First-principles data

formula & case & functional & remark & result \\
\hline
amorphous In-Ga-Zn-O (In:Ga:Zn = 2:1:3) & O atom (bonded to 4 In; 3.71 Å from the defect) at interstitial H (charge -1; as a hydroxyl; nearest metals In at 2.3 Å, In at 2.5 Å, Zn at 2.5 Å, Zn at 2.6 Å and Zn at 2.7 Å) & r2SCAN & such values missed their lab check; a learned potential made the glass; metals trap two of the electrons, and in HSE06 such forms are almost never as stable as charge +1 & oxygen-17 quadrupolar coupling C_Q -1.34 MHz; asymmetry parameter of the nuclear quadrupole interaction 0.82 \\
amorphous In-Ga-Zn-O (In:Ga:Zn = 4:1:1) & O atom (bonded to 2 In and 1 Ga; 3.79 Å from the defect) at interstitial H (charge -1; as H on metal; nearest metals Zn at 1.8 Å, In at 1.8 Å, Zn at 3.2 Å, Ga at 3.4 Å and Ga at 3.7 Å) & HSE06 on r2SCAN geometries & such values missed their lab check; a learned potential made the glass; usually not the lowest form at this charge; includes a lasting rearrangement of the glass & oxygen-17 quadrupolar coupling C_Q 4.32 MHz \\
amorphous In-Ga-Zn-O (In:Ga:Zn = 1:4:1) & O atom (bonded to 1 In, 1 Ga and 1 Zn; 2.52 Å from the defect) at an O vacancy (charge +2; the missing O was bonded to 2 In and 1 Ga; nearest metals In at 2.3 Å, Ga at 2.7 Å, In at 2.8 Å, Ga at 3.1 Å and Ga at 3.3 Å) & LAK on r2SCAN geometries & such values missed their lab check; a learned potential made the glass; the sign means little, as η is near 1 & oxygen-17 quadrupolar coupling C_Q 4.01 MHz \\
non-crystalline Ga-Zn oxide of metal composition Ga:Zn = 5:1 & O atom (bonded to 3 Ga; 2.16 Å from the defect) at an O vacancy holding one H (charge +1; as H on metal; the missing O was bonded to 3 Ga; nearest metals Ga at 1.8 Å, Ga at 1.8 Å, Ga at 2.0 Å, Zn at 2.9 Å and Ga at 3.0 Å) & LAK on r2SCAN geometries & such values missed their lab check; a learned potential made the glass & oxygen-17 quadrupolar coupling C_Q 4.80 MHz \\
In$_{2}$O$_{3}$ in the amorphous state & O atom (bonded to 4 In; 3.61 Å from the defect) at interstitial H (charge +1; as a hydroxyl; nearest metals In at 2.4 Å, In at 2.4 Å, In at 2.5 Å, In at 2.7 Å and In at 3.5 Å) & HSE06 on r2SCAN geometries & such values missed their lab check; a learned potential made the glass; the structure isn't a minimum in HSE06 & oxygen-17 quadrupolar coupling C_Q -1.49 MHz \\
amorphous In-Ga-Zn-O (In:Ga:Zn = 2:3:1) & O atom (bonded to 1 In and 2 Ga; 3.86 Å from the defect) at interstitial H (charge +1; as a hydroxyl; nearest metals Zn at 2.3 Å, Zn at 2.4 Å, Ga at 2.4 Å, Ga at 2.5 Å and In at 3.0 Å) & r2SCAN & such values missed their lab check; a learned potential made the glass & oxygen-17 quadrupolar coupling C_Q 3.99 MHz; asymmetry parameter of the nuclear quadrupole interaction 0.41 \\
amorphous In-Ga-Zn-O (In:Ga:Zn = 1:1:2) & O atom (bonded to 1 Ga and 2 Zn; 3.65 Å from the defect) at an O vacancy holding two H (charge +2; as one H on metal and a hydroxyl; the missing O was bonded to 1 Ga and 2 Zn; nearest metals Ga at 1.9 Å, Zn at 2.0 Å, Zn at 2.5 Å, Ga at 3.3 Å and Zn at 3.4 Å) & HSE06 on r2SCAN geometries & such values missed their lab check; a learned potential made the glass & oxygen-17 quadrupolar coupling C_Q -3.49 MHz \\
amorphous In-Ga-Zn-O (In:Ga:Zn = 1:2:1) & O atom (bonded to 1 In, 1 Ga and 1 Zn; to 2 In, 1 Ga and 1 Zn without the defect; 2.78 Å from the defect) at interstitial H (charge -1; as H on metal; nearest metals Zn at 1.6 Å, Ga at 1.8 Å, Ga at 2.6 Å, Ga at 3.2 Å and In at 3.2 Å) & r2SCAN & such values missed their lab check; a learned potential made the glass; usually not the lowest form at this charge; includes a lasting rearrangement of the glass & oxygen-17 quadrupolar coupling C_Q 3.82 MHz; asymmetry parameter of the nuclear quadrupole interaction 0.12 \\
amorphous In-Ga-Zn-O (In:Ga:Zn = 3:1:1) & O atom (bonded to 3 In and 1 Zn; 3.44 Å from the defect) at an O vacancy with one H 3.9 Å away (charge -1; as H on metal; the missing O was bonded to 2 In and 1 Zn; the metals nearest to the vacant site are Ga at 1.1 Å, Zn at 1.8 Å, Zn at 2.0 Å, In at 3.3 Å and Zn at 3.4 Å) & r2SCAN & such values missed their lab check; a learned potential made the glass; it may ionize in a larger cell; metals trap two of the electrons, and in HSE06 such forms are almost never as stable as charge +1 & oxygen-17 quadrupolar coupling C_Q -1.80 MHz; asymmetry parameter of the nuclear quadrupole interaction 0.47 \\
non-crystalline In-Ga oxide of metal composition In:Ga = 2:1 & O atom (bonded to 2 In and 2 Ga; 2.58 Å from the defect) at an O vacancy holding one H (charge -1; as H on metal; the missing O was bonded to 4 In; nearest metals In at 2.1 Å, In at 2.2 Å, In at 2.3 Å, In at 2.4 Å and Ga at 2.7 Å) & HSE06 on r2SCAN geometries & such values missed their lab check; a learned potential made the glass; it may ionize in a larger cell; metals trap two of the electrons, and in HSE06 such forms are almost never as stable as charge +1 & oxygen-17 quadrupolar coupling C_Q 3.56 MHz \\
non-crystalline Ga-Zn oxide of metal composition Ga:Zn = 2:1 & O atom (bonded to 1 Ga and 3 Zn; 2.39 Å from the defect) at interstitial H (charge -1; as H on metal; nearest metals Ga at 1.7 Å, Ga at 1.8 Å, Zn at 2.7 Å, Zn at 3.0 Å and Ga at 3.1 Å) & HSE06 on r2SCAN geometries & such values missed their lab check; a learned potential made the glass; usually not the lowest form at this charge & oxygen-17 quadrupolar coupling C_Q 2.13 MHz \\
Ga$_{2}$O$_{3}$ in the amorphous state & O atom (bonded to 3 Ga; 2.66 Å from the defect) at an O vacancy with one H 2.4 Å away (charge -1; as H on metal; the missing O was bonded to 4 Ga; the metals nearest to the vacant site are Ga at 1.2 Å, Ga at 1.5 Å, Ga at 3.2 Å, Ga at 3.4 Å and Ga at 3.4 Å) & r2SCAN & such values missed their lab check; a learned potential made the glass; metals trap two of the electrons & oxygen-17 quadrupolar coupling C_Q 6.20 MHz; asymmetry parameter of the nuclear quadrupole interaction 0.19 \\